compound; case; theory; remark; result
aqueous oxidation of the Ge-Ge bond of Ge(OH)2-Ge on an edge of a ten-atom cage cut from germanium and capped with H, as on a (100) face (a cluster model of germanium) by HO2⁻; stepwise oxidation mechanism, 3 additional explicit waters, etchant concentration 1 mol/L; ωB97M-V/SMD//B3LYP-D4; this method missed its lab check; "free energy of the pre-reaction complex with respect to the isolated reactants at 25 °C 6.3 kJ mol⁻¹; first transition-state free energy referenced to the reactants at infinite separation (germanium–oxygen bond formation, 25 °C) 32.1 kJ mol⁻¹; ΔG(separated reactants → intermediate adduct) at 25 °C 10.6 kJ mol⁻¹; G(TS2) − G(separated reactants) for Ge–O bond making, Ge–Ge and O–O bond breaking and H transfer at 25 °C 67.4 kJ mol⁻¹; relative Gibbs energy of the post-reaction complex (25 °C, separated reactants as zero) -356.1 kJ mol⁻¹"
NH3-promoted Si–N hydrolysis of the silicon nitride model cluster Si(NHSiH3)2(NH2)-NH2 in water; microsolvated by 3 extra waters, 1 mol/L etchant, associative route; LC-ωPBE-D3(BJ)/SMD//B3LYP-D4; this method missed its lab check; "free energy of the pre-reaction complex with respect to the isolated reactants at 25 °C 18.5 kJ mol⁻¹; first transition-state free energy with respect to infinitely separated reactants (silicon–oxygen bond formation and hydrogen transfer, 25 °C) 67.0 kJ mol⁻¹; free-energy difference at 25 °C (first intermediate, an adduct, minus separated reactants) 66.7 kJ mol⁻¹; ΔG(IM2) relative to isolated reactants (adduct, T = 25 °C) 9.2 kJ mol⁻¹; relative Gibbs energy of the post-reaction complex (25 °C, separated reactants as zero) -28.4 kJ mol⁻¹"
Si–O bond cleavage in SiH(GeH3)2-OH (a cluster model of SiGe) by F⁻ in aqueous solution; microsolvated by 3 extra waters, 1 mol/L etchant, associative route; ωB97M-V/SMD//B3LYP-D4; this method missed its lab check; "free energy of the pre-reaction complex with respect to the isolated reactants at 25 °C 19.8 kJ mol⁻¹; first transition-state free energy referenced to the reactants at infinite separation (silicon–fluorine bond formation, 25 °C) 37.1 kJ mol⁻¹; ΔG(separated reactants → intermediate adduct) at 25 °C 23.8 kJ mol⁻¹; relative Gibbs energy of the post-reaction complex (25 °C, separated reactants as zero) 88.6 kJ mol⁻¹"
aqueous-phase scission of the silicon–oxygen bond in Si(OH)F2-OSiH3 (a molecular model for SiO2) by H3PO4; no further explicit solvent waters, etchant at 1 M, associative pathway; LC-ωPBE-D3(BJ)/SMD//B3LYP-D4; this method missed its lab check; "free energy of the pre-reaction complex with respect to the isolated reactants at 25 °C 13.6 kJ mol⁻¹; first transition-state free energy referenced to the reactants at infinite separation (silicon–oxygen bond formation, 25 °C) 29.7 kJ mol⁻¹; free-energy difference at 25 °C (first intermediate, an adduct, minus separated reactants) 22.3 kJ mol⁻¹; G(TS2) − G(separated reactants) for H transfer at 25 °C 49.8 kJ mol⁻¹; ΔG(IM2) relative to isolated reactants (adduct, T = 25 °C) 47.9 kJ mol⁻¹; free energy at 25 °C of the third activated complex (cleavage of the Si-O bond) with the separated reactants taken as zero 53.8 kJ mol⁻¹"
aqueous reaction Si(OH)F2-NHSiH3 + H2F3⁻ (Si–N scission, SiN_x cluster model); microsolvated by 3 extra waters, 1 mol/L etchant, associative route; LC-ωPBE-D3(BJ)/SMD//B3LYP-D4; this method missed its lab check; "free energy of the pre-reaction complex with respect to the isolated reactants at 25 °C 19.2 kJ mol⁻¹; first transition-state free energy referenced to the reactants at infinite separation (silicon–fluorine bond formation, 25 °C) 34.6 kJ mol⁻¹; free-energy difference at 25 °C (first intermediate, an adduct, minus separated reactants) 4.7 kJ mol⁻¹; ΔG(separated reactants → TS2) at 25 °C with 2 H transfers in TS2 11.4 kJ mol⁻¹; ΔG(IM2) relative to isolated reactants (adduct, T = 25 °C) -12.5 kJ mol⁻¹; relative Gibbs energy of the post-reaction complex (25 °C, separated reactants as zero) -46.1 kJ mol⁻¹"
Si(GeH3)(SiH3)(OH)–GeH3 + H2O (aqueous Si–Ge cleavage, SiGe cluster model); direct pathway with no adduct intermediate, in pure water, 3 extra water molecules treated explicitly; ωB97M-V/SMD//B3LYP-D4; this method missed its lab check; "free energy of the pre-reaction complex with respect to the isolated reactants at 25 °C 14.2 kJ mol⁻¹; Gibbs energy of the first transition state relative to the separated reactants (Si-O forms, Si-Ge breaks and 2 H transfers, 25 °C) 89.9 kJ/mol; relative Gibbs energy ΔG of the intermediate (bond cleaved, incoming group bound to the central atom, 25 °C, separated reactants as zero) 71.8 kJ mol⁻¹; ΔG(separated reactants → TS2) at 25 °C with 2 H transfers in TS2 77.5 kJ mol⁻¹; relative Gibbs energy of the post-reaction complex (25 °C, separated reactants as zero) -62.0 kJ mol⁻¹"
aqueous cleavage of the Si-O bond of Si(SiH3)3-OH (a cluster model of silicon) by acid hydrolysis with H3O⁺; microsolvated by 3 extra waters, 1 mol/L etchant, associative route; DLPNO-CCSD(T)/CBS//B3LYP-D4 plus ωB97M-V/SMD solvation; "this method missed its lab check; probably too high, as the hydronium must stay beside the bond"; "free energy of the pre-reaction complex with respect to the isolated reactants at 25 °C 31.2 kJ mol⁻¹; ΔG(separated reactants → intermediate adduct) at 25 °C 80.8 kJ mol⁻¹; relative Gibbs energy of the post-reaction complex (25 °C, separated reactants as zero) 28.8 kJ mol⁻¹"
aqueous oxidation of the Si-H bond of SiH(CH3)2-H (a cluster model of hydrogen-rich SiC or SiCO) by peracetic acid; etchant conc. 1 M, single-step oxidation, 3 added explicit H₂O; LC-ωPBE-D3(BJ)/SMD//B3LYP-D4; this method missed its lab check; "free energy of the pre-reaction complex with respect to the isolated reactants at 25 °C 22.3 kJ mol⁻¹; free energy of activation relative to isolated reactants at 25 °C for silicon–oxygen and hydrogen–oxygen bond formation with silicon–hydrogen and oxygen–oxygen bond cleavage and transfer of 2 H 156.3 kJ mol⁻¹; relative Gibbs energy of the post-reaction complex (25 °C, separated reactants as zero) -416.4 kJ mol⁻¹"
attack of HF2⁻ on SiF3-CH2CH2SiH3 (a cluster representing SiC or SiCO) with Si–C cleavage in water; microsolvated by 3 extra waters, 1 mol/L etchant, associative route; LC-ωPBE-D3(BJ)/SMD//B3LYP-D4; this method missed its lab check; "free energy of the pre-reaction complex with respect to the isolated reactants at 25 °C 36.9 kJ mol⁻¹; first transition-state free energy referenced to the reactants at infinite separation (silicon–fluorine bond formation, 25 °C) 37.9 kJ mol⁻¹; free-energy difference at 25 °C (first intermediate, an adduct, minus separated reactants) 8.6 kJ mol⁻¹; Gibbs free energy ΔG at 25 °C of the second transition state, in which the Si–F bond forms and hydrogen is transferred, referenced to infinitely separated reactants 44.2 kJ mol⁻¹; ΔG(IM2) relative to isolated reactants (adduct, T = 25 °C) 37.3 kJ mol⁻¹; Gibbs energy of the third transition state relative to the separated reactants (Si-C breaking and H transfer, 25 °C) 116.1 kJ mol⁻¹"
H2O2/NH3 oxidation of the Ge-H bond in the germanium cluster model GeH2(GeH3)-H, in water; 3 extra waters included explicitly, relative to the preassociated etchant at 1 M, single-step oxidation path; ωB97M-V/C-PCM//B3LYP-D4; this method missed its lab check; "free energy of the pre-reaction complex with respect to the isolated reactants at 25 °C 41.1 kJ mol⁻¹; relative Gibbs energy of the post-reaction complex (25 °C, separated reactants as zero) -319.3 kJ mol⁻¹"
H3PO4-induced Si–C bond scission in Si(OH)F2–CH3 (low-k OSG cluster model) in water; microsolvated by 3 extra waters, 1 mol/L etchant, associative route; ωB97M-V/C-PCM//B3LYP-D4; this method missed its lab check; "free energy of the pre-reaction complex with respect to the isolated reactants at 25 °C 16.0 kJ mol⁻¹; first transition-state free energy referenced to the reactants at infinite separation (silicon–oxygen bond formation, 25 °C) 40.9 kJ mol⁻¹; ΔG(separated reactants → intermediate adduct) at 25 °C 35.1 kJ mol⁻¹; G_rel of TS2 (Si–C scission + 2 H transfers, 25 °C, zero at isolated reactants) 169.0 kJ mol⁻¹; relative Gibbs energy of the post-reaction complex (25 °C, separated reactants as zero) -47.9 kJ mol⁻¹"
aqueous cleavage of the Si-Si bond of SiF3-SiH2BH3⁻ (a cluster model of boron-doped silicon) by F⁻; microsolvated by 3 extra waters, 1 mol/L etchant, associative route; DLPNO-CCSD(T)/CBS//B3LYP-D4 plus ωB97M-V/SMD solvation; "this method missed its lab check; continuum solvation is poor at so high a charge"; "free energy of the pre-reaction complex with respect to the isolated reactants at 25 °C 42.0 kJ mol⁻¹; ΔG(separated reactants → intermediate adduct) at 25 °C 18.6 kJ mol⁻¹; Gibbs energy of the second transition state relative to the separated reactants (Si-O forms, Si-Si breaks and H transfer, 25 °C) 140.1 kJ/mol; relative Gibbs energy of the post-reaction complex (25 °C, separated reactants as zero) -106.7 kJ mol⁻¹"